{"compound": "CaPt₄Tl", "space_group": "F-43m", "method": "r²SCAN", "interband ε2 at 0.5 eV": 46, "interband ε2 at 0.75 eV": 79, "interband ε2 at 1 eV": 24, "interband ε2 at 1.25 eV": 19, "interband ε2 at 1.5 eV": 27, "interband ε2 at 2 eV": 31}
{"compound": "TaZn₂In", "space_group": "P4/mmm", "method": "r²SCAN", "interband ε2 at 0.5 eV": 14, "interband ε2 at 0.75 eV": 12, "interband ε2 at 1 eV": 10, "interband ε2 at 1.25 eV": 10, "interband ε2 at 1.5 eV": 13, "interband ε2 at 2 eV": 17}
{"compound": "BaSr₂Pd₂", "space_group": "Cmc2₁", "method": "r²SCAN+rVV10", "interband ε2 at 3 eV": 7.0, "interband ε2 at 5 eV": 2.9}
{"compound": "CoNiZnGa", "space_group": "F-43m", "method": "r²SCAN", "interband ε2 at 0.5 eV": 26, "interband ε2 at 0.75 eV": 17, "interband ε2 at 1 eV": 21, "interband ε2 at 1.25 eV": 28, "interband ε2 at 1.5 eV": 28, "interband ε2 at 2 eV": 17}
{"compound": "D03 CrFe₃", "method": "r²SCAN", "interband ε2 at 0.5 eV": 119, "interband ε2 at 0.75 eV": 50, "interband ε2 at 1 eV": 32, "interband ε2 at 1.25 eV": 31, "interband ε2 at 1.5 eV": 33, "interband ε2 at 2 eV": 30}
{"compound": "YRhInGa₄", "space_group": "P4/mmm", "method": "r²SCAN", "interband ε2 at 0.5 eV": 40, "interband ε2 at 0.75 eV": 33, "interband ε2 at 1 eV": 27, "interband ε2 at 1.25 eV": 23, "interband ε2 at 1.5 eV": 22, "interband ε2 at 2 eV": 24}
{"compound": "TbAuAl", "space_group": "Pnma", "method": "r²SCAN", "interband ε2 at 0.5 eV": 52, "interband ε2 at 0.75 eV": 35, "interband ε2 at 1 eV": 37, "interband ε2 at 1.25 eV": 30, "interband ε2 at 1.5 eV": 22, "interband ε2 at 2 eV": 16}
{"compound": "Sr₂Cu₄AlGe₃", "space_group": "P-4m2", "method": "r²SCAN", "interband ε2 at 3 eV": 8.7, "interband ε2 at 5 eV": 7.3}